Calculated properties

## Al6 Ir1 Nb4 Rh1 [P$\bar{3}$m1]
r²SCAN results
volume: 15.4 Å³/atom